First-principles data

1. ordered Ta0.5Nb0.5C in P-6m2, (0001) in-plane biaxial strain of -0.8%: PET-OMat-S (machine-learned potential) E_strain 2.622 meV atom⁻¹, average in-plane stress (tensile positive) -4.578 GPa
2. Si2GeO6 in C222, (001) in-plane biaxial strain of +2.25%: vdW-DF2 computed direct band gap 4.633 eV
3. InAlO3 in R3c, using the ScAlO3 cell parameters: LAK hole effective mass (harmonic mean over directions) 2.529 m_e
4. ordered CuAlS0.5Se1.5 in C2: DFT (LDA) hole effective mass (harmonic mean over directions) 0.366 m_e